First-principles data

bixbyite In2O3 [Ia-3], Ca on In's site, charge +1, spin 1, on the In site with 6 O at a mean 2.18 Å, about Ci symmetry, nucleus: In with 6 O at 2.12 to 2.32 Å, 4.81 Å from the atom with the most spin, mean of 2 alike by PBEsol on HSE06 geometries (remark: a lower, rearranged state exists; the isotropic part lacks core polarization) -> isotropic part of the ¹¹⁵In hyperfine interaction -35.6 MHz, axial hyperfine parameter b for indium-115 (with A∥ = a + 2b) 1.26 MHz
InGaZnO<sub>4</sub> (IGZO) [P2/m, monoclinic], vacancy-N pair (V<sub>In</sub>–N<sub>O</sub>), Ga and Zn ordered in rows, charge 0, spin 1, on the In site with 6 O at a mean 2.19 Å and the O site with 1 Ga and 3 In at a mean 2.15 Å, about C1 symmetry, nucleus: In with 5 O at 2.10 to 2.24 Å and 1 N at 2.36 Å, 2.36 Å from the atom with the most spin by DD-PBE0 on HSE06 geometries (remark: the isotropic part lacks core polarization) -> isotropic part of the ¹¹⁵In hyperfine interaction 149 MHz, axial hyperfine parameter b for indium-115 (with A∥ = a + 2b) 13.5 MHz